Simulation summary

Q: What does r2SCAN+rVV10 give for the etch step (*O)SiF3 + HF(g) → *OH + SiF4(g) (HF breaking the last Si-O back bond; once the site has reacted with 2 HF) on OH-terminated α-cristobalite SiO2(101) (4.9 single silanols/nm²) (1.63 nm² slab cell) (remark: not checked against measurements)?
A: The E_ads of the reactant prior to reaction (more negative = stronger binding) is -0.74 eV, the net reaction energy including product desorption, relative to the separated reactants is -0.12 eV, the E_rxn at the best site found, isolated reactants to isolated products is -0.20 eV, the reaction energy from the separated reactants to the adsorbed products, before desorption is -0.44 eV and the desorption energy of the product molecule is 0.32 eV.

Task: estimate the HSE06-D3(BJ)//r2SCAN+rVV10 with a ωB97M-V cluster correction result for the etch step H2O2(g) → H2O (near the surface, with no covalent bond to it) + O (on a further Si and its neighbour Si), with the surface's Si-Si parted (the first reaction of H2O2 near the Si-Si dimer bond of (*Si)2(*SiH)SiH; biaxially strained by +2%) on (2×1)-reconstructed Si(100) surface with each dimer atom capped by a single H (A_cell = 1.23 nm²) (remark: not checked against measurements).
Answer: E_ads = E(surface + reactant) − E(surface) − E(reactant) -0.27 eV and E_rxn (product minus isolated reactants) -5.15 eV